Q: What does rev-vdW-DF2 give for HCl adsorbed on a silicon-terminated Mo3Si(110) slab precovered with 8.9 chlorine atoms per nm² (slab cell with a surface area of 1.35 nm²)?
A: The Cl-H bond length within the adsorbate is 1.30 Å.